RPA@r²SCAN run on Ti3HfN (#38) (remark: doubtful: the cell and its end members may not have kept one structure) finished: energy of mixing from Ti4N and Hf4N in the Cmmm structure = 29.75 meV/atom
PET-OMAD-S (machine-learned potential) run on Ti2Hf2N (#65) (remark: doubtful: the cell and its end members may not have kept one structure) finished: energy of mixing from Ti4N and Hf4N in the Cmmm structure = 7.871 meV/atom